Calculated properties

1. La3Bi5O12 (P21): r²SCAN+U calculated minimum direct band gap 2.98 eV
2. BeAl2SiN4 (Pc): r²SCAN calculated density 3.27 g/cc, ΔE vs. competing phases 20 meV/atom, cohesive energy per atom 5.85 eV per atom
3. CsRbBa<sub>3</sub>RhTa<sub>3</sub>O<sub>13</sub> (Cmcm): r²SCAN+rVV10 calculated band gap E<sub>g</sub> 1.4 eV
4. BeTeO<sub>4</sub> (I-4), ISPIN = 1: r²SCAN calculated band gap E<sub>g</sub> 3.5 eV
5. FeCoB8 (P-4m2): r²SCAN ΔE<sub>f</sub> 0.2 eV per atom
6. TiMoTe2S2 (R-3m): r²SCAN+rVV10 total magnetic moment per atom 0.0 μB/atom
7. NiAs-type BaO (P63/mmc): r²SCAN0 atomic volume 20 Å³ per atom
8. TaVN2 (P-6m2): r²SCAN bulk modulus B<sub>0</sub> 347 GPa